Calculated properties

1. orthorhombic BiWSc$_{2}$O$_{8}$ [Cmmm, #65]: r2SCAN lattice parameter a 6.706 Å, cell parameter along the b axis 6.864 Å, lattice parameter c 6.528 Å